First-principles data

α-cristobalite SiO2(101) with 4.9 single silanols per nm², band of the O-H stretch of weakly hydrogen-bonded OH bonded to Si (the lower in wavenumber of 2 such; one mode per cell) at the reacting site before the step O-H* + RuCp2 → O-Ru(C5H5)* + CpH, 1.6 nm² cell
functional: DFT (PBEsol)
remark: not checked against measurements; rough, from few k-points
infrared intensity (per cell, summed over both in-plane directions): 540 km/mol

(0001) face of beta-Si3N4 carrying 6.0 NH2 sites and 6.0 NH sites per nm², band of the antisymmetric Si-N stretch of N bonded to Hf and two Si (one mode per cell) at the reacting site after the step N-HfCl(NH2)2* + NH3 → N-Hf(NH2)3* + HCl (earlier: HfCl4 binds at N-H and loses Cl as HCl, then NH3 replaces the grafted group's Cl with NH2, releasing HCl (twice)), 1.5 nm² supercell
functional: DFT (PBEsol)
remark: not checked against measurements; the product may have lower forms
infrared intensity (per cell, field normal to the surface): 50 km/mol